At the r²SCAN level, interstitial H (Hᵢ) in NbMo₄ReSi₂ (space group P4̄m2) shows a H–host binding energy for a single guest atom of -0.98 eV, an excess volume of the cell with one added H atom over the pristine cell of 3.4 Å³ and a ΔM_tot of the cell on adding one H atom of 0.00 Bohr magnetons.

At the r2SCAN+rVV10 level, Ru₃BiSb₅ (space group P2₁) shows a shear modulus μ of 85 GPa and a Young's modulus (Y) of 209 GPa.

At the r²SCAN level, Ti₆AlGe (space group P6̄m2) shows a ρ_calc of 4.95 g/cm³, a formation energy ΔE_cp relative to the most competing phases of 34 meV atom⁻¹, an E_coh of 4.81 eV per atom and a density of states at the Fermi level of 0.61 per eV per atom.

At the the study of a defect (r2SCAN+rVV10, against HSE06's band edges) level, interstitial H in B5C6N5 (space group Cm) shows a ΔH_f of the defect at E_F = E_VBM + E_g/2 in its most favorable growth limit of 1.94 eV.

At the r²SCAN level, a neutral vacant Ga site (Va(Ga)) in Li₇MgGa₃Al₄O₁₅ (space group C2/m) (Ga-rich) shows a defect formation enthalpy ΔH_f of 9.13 eV.

According to PBE0, ScGa₃O₆ (space group Pna2₁) has a magnetic moment per atom of 0.00 μB per atom.

According to r²SCAN, LuAP (space group P6₃/mmc) has an enthalpy of formation of -3.53 eV per atom.

According to band alignment in G0W0 (on r2SCAN's bands), a Li₂BiTaO₆(010) slab (space group Pc) (remark: a learned potential puts a cut that couldn't be used 0.26 J/m² lower) has a G₀W₀ ionisation potential (IP) of 8.82 eV and an EA (G0W0, most stable surface) of 5.96 eV.